First-principles data

crystal  case  theory  remark  result
Mo(110)-(2×1) with 0.5 ML of O in threefold hollow sites  surface Mo atom (bonded to 2 O, H and 10 Mo; 1.1 Å below the adsorbate-free surface's top heavy atom; one of 2 alike) beside reacted AsH3 (split into AsH (on Mo) and 2 × H (on Mo)), surface coverage 0.89 nm⁻²  r²SCAN ΔSCF on r²SCAN+rVV10 geometries  its lab check passed, but had no case like this; other products may be lower  binding energy E_b of the molybdenum 3d5/2 level with respect to the Fermi energy after calibration to one experimental line 228.35 eV; Mo 3d5/2 binding energy shift relative to the substrate peak 0.46 eV; initial-state component of the Mo 3d5/2 binding energy shift with respect to the substrate line 0.54 eV; core-hole screening contribution to the Mo 3d5/2 BE shift relative to the substrate signal -0.08 eV
monoclinic HfO2(010) between Mo(110) electrodes  Mo atom (bonded to 13 Mo at 2.54 to 3.25 Å; 2.2 Å into the electrode from the electrode's outer plane) in a stack  PBEsol ΔSCF on r²SCAN geometries  atoms' shifts narrowly missed their lab check; one small model of the interface  binding energy of the molybdenum 3d5/2 core level from the Fermi energy, calibrated using one experimental line 228.13 eV; Mo 3d chemical shift from the mean binding energy in the electrode interior -0.05 eV; Mo 3d core-level shift in the initial-state approximation, referenced to the mean line inside the electrode -0.07 eV; Mo 3d BE shift due to final-state effects, relative to the mean BE inside the electrode 0.02 eV
bare RuAl(110)  Mo atom (in Cl2MoO2; bonded to 2 O and 2 Cl, and to 2 Ru of the surface) of reacted MoO2Cl2 (split into Cl2MoO (on Al and Ru) and O (on Al and Ru)), coverage 1.00 per nm²  PBEsol ΔSCF on r²SCAN+rVV10 geometries  its lab check passed, but had no case like this; its calibration, in a metal, may not carry over; other products may be lower; less sure for a transition metal in a compound  binding energy E_b of the molybdenum 3d5/2 level with respect to the Fermi energy after calibration to one experimental line 229.19 eV
bare Ir(111)  Mo atom (in C4MoO4; bonded to 4 C, and to 3 Ir of the surface) of reacted Mo(CO)6 (split into C4MoO4 (on Ir) and 2 × CO (on Ir)), coverage 0.98 per nm²  RPBE ΔSCF on r²SCAN+rVV10 geometries  its lab check passed, but had no case like this; its calibration, in a metal, may not carry over; other products may be lower; less sure for a transition metal in a compound  binding energy E_b of the molybdenum 3d5/2 level with respect to the Fermi energy after calibration to one experimental line 227.53 eV
α-cristobalite SiO2 (101) with silanol number α_OH = 4.9 nm⁻² (single silanols)  Mo atom (in C6H16MoN3; bonded to 3 N, and to O of the surface) of the adsorbed product of the step O-Mo(NtBu)2(NMe2)* → O-Mo(NtBu)(NMe2)(NH)* + Me2C=CH2 (earlier: Mo(NtBu)2(NMe2)2 binds at O-H and loses NMe2 as HNMe2), surface coverage 0.61 nm⁻²  r²SCAN ΔSCF on r²SCAN+rVV10 geometries  its lab check passed, but had no case like this; its calibration, in a metal, may not carry over; the product may have lower forms; less sure for a transition metal in a compound  molybdenum 3d5/2 ionisation energy referred to the adsorbate-free surface's vacuum level after calibration against a single measured line 236.56 eV
amorphous Al2O3 between Mo(110) electrodes with 6.2 more O per nm²  mean line of the regular Mo atoms inside the electrode in a stack  r²SCAN ΔSCF  one small model of the interface; the stack has a lower, rebuilt form  binding energy of the molybdenum 3d5/2 core level from the Fermi energy, calibrated using one experimental line 228.07 eV
clean Co(0001)  Mo atom (bonded to 6 F) of intact adsorbed MoF6, surface coverage 1.19 nm⁻²  r²SCAN ΔSCF on r²SCAN+rVV10 geometries  its lab check passed, but had no case like this; its calibration, in a metal, may not carry over; at best metastable, as a reacted form is lower; about the mean of a spin-split line; less sure for a transition metal in a compound  binding energy E_b of the molybdenum 3d5/2 level with respect to the Fermi energy after calibration to one experimental line 229.88 eV
(111) face of TiN with a full O adlayer, one-third H-capped, occupying the positions of the missing next N layer  Mo atom (in C8H27MoN4; bonded to 4 N, and to O of the surface) of reacted Mo(NMe2)4 (turned into C8H27MoN4 (with H3 from the slab, on O)), surface coverage 1.08 nm⁻²  r²SCAN ΔSCF on r²SCAN+rVV10 geometries  its lab check passed, but had no case like this; an idealized termination; its calibration, in a metal, may not carry over; other products may be lower; less sure for a transition metal in a compound  binding energy E_b of the molybdenum 3d5/2 level with respect to the Fermi energy after calibration to one experimental line 227.70 eV